Simulation summary

crystal & space group & method & enthalpy of formation [eV per atom] \\
\hline
Rb$_{2}$Ni$_{4}$Zn$_{2}$O$_{7}$ & P4$_{2}$/mnm, No. 136 & PBE+U & -1.3 \\